First-principles data

With r2SCAN, we obtain for RaYbAgS3 [C2/m] a net magnetization of 0.074 T and a Fermi-level spin polarization of -70 %. Calculations on Na2CeNpTe4 [P2/m] with r²SCAN+rVV10 yield a net magnetization of 0.22 T. With r²SCAN+U, we obtain for VO2 [Pbca] a net magnetization of 0.38 T. With r²SCAN+rVV10, we obtain for CeBr2F [R3m] a net magnetization of 0.11 T. Calculations on ZrTi2Co [P4/mmm] with r2SCAN yield a net magnetization of 0.17 T and a Fermi-level spin polarization of 5 %. Calculations on Y12Co6Zn [Im-3] with r2SCAN yield a net magnetization of 0.025 T and a Fermi-level spin polarization of -20 %. Calculations on K3NpO2F5 [I41/amd] with r²SCAN+U yield a net magnetization of 0.061 T. Calculations on Ba2Sr6Ca [C2/m] with r2SCAN yield a net magnetization of 0.012 T and a Fermi-level spin polarization of -21 %. With r²SCAN+rVV10, we obtain for Tl2InNpI6 [R3] a net magnetization of 0.10 T. With r²SCAN+rVV10, we obtain for ZnIrCl6 [C2] a net magnetization of 0.065 T and a Fermi-level spin polarization of -98 %. With r²SCAN+U, we obtain for Cu2MnTi3(PO4)6 [P1] a net magnetization of 0.080 T and a Fermi-level spin polarization of 100 %. With r2SCAN, we obtain for Li3ScCd4 [P4/mmm] a net magnetization of 0.032 T and a Fermi-level spin polarization of 15 %. Calculations on CaEu(OH)2I2 [Cm] with r2SCAN yield a net magnetization of 0.46 T. With r²SCAN+U, we obtain for YCdCr2O8 [I-4m2] a net magnetization of 0.074 T and a Fermi-level spin polarization of 100 %. With r2SCAN, we obtain for CoNi2 [Cm] a net magnetization of 1.22 T and a Fermi-level spin polarization of -75 %. Calculations on C14H28MnN2O12S2 [P-1] with r²SCAN+rVV10 yield a net magnetization of 0.11 T. Calculations on Ra2AlAmO5 [P2_1] with r2SCAN yield a net magnetization of 0.45 T. With r2SCAN, we obtain for Y6Ag2Al [Immm] a net magnetization of 0.018 T and a Fermi-level spin polarization of -2 %. Calculations on HfFeCo2 [R-3m] with r2SCAN yield a net magnetization of 1.01 T and a Fermi-level spin polarization of -50 %. Calculations on MnFe4Ga [P-1] with r2SCAN yield a net magnetization of 2.15 T and a Fermi-level spin polarization of -42 %. Calculations on CoZn6 [Fm-3m] with r2SCAN yield a net magnetization of 0.13 T and a Fermi-level spin polarization of -10 %. With r2SCAN, we obtain for A15 V3Si [Pm-3n] a net magnetization of 0.17 T and a Fermi-level spin polarization of -32 %. With r2SCAN, we obtain for RbMg(CO3)2 [C2/c] a net magnetization of 0.087 T and a Fermi-level spin polarization of -100 %. With r2SCAN, we obtain for Li2RuO4 [P4122] a net magnetization of 0.32 T and a Fermi-level spin polarization of 100 %. Calculations on VMnIrGa [I-4m2] with r2SCAN yield a net magnetization of 0.38 T and a Fermi-level spin polarization of -53 %. Calculations on SrY4Mg5 [P4/mmm] with r2SCAN yield a net magnetization of 0.012 T and a Fermi-level spin polarization of -4 %. Calculations on Cs2CuMnS4 [Fddd] with r²SCAN+rVV10 yield a net magnetization of 0.10 T. Calculations on Ga2CrTe4 [P-3m1] with r²SCAN+rVV10 yield a net magnetization of 0.21 T and a Fermi-level spin polarization of 61 %. With r2SCAN, we obtain for Fe3Pt2 [I4/mmm] a net magnetization of 1.74 T and a Fermi-level spin polarization of -53 %. Calculations on CoCrO4 [I4_1md] with r²SCAN+U yield a net magnetization of 0.22 T and a Fermi-level spin polarization of 100 %. Calculations on LiMn3S6 [C2/m] with r2SCAN yield a net magnetization of 0.62 T and a Fermi-level spin polarization of 100 %. With r²SCAN+U, we obtain for AgNi2IrO6 [R3] a net magnetization of 0.23 T and a Fermi-level spin polarization of -52 %.